DFT results

With PET-OMAD-S (machine-learned potential), we obtain for a sheet of GeBi2Se2Te2 (+1% uniaxial strain in its plane, at right angles to a shortest lattice vector) an E(ε) − E(0) of 0.390 meV/atom and a uniaxial membrane stress (negative in compression) of 0.569 N/m.
Calculations on zinc-blende cadmium sulfide ((001)-plane biaxial strain: -1.5%, cell clamped out of plane) with DFT (LDA) yield an E(ε) − E(0) of 6.872 meV/atom and a half-trace of the in-plane stress tensor (compression negative) of -2.317 GPa.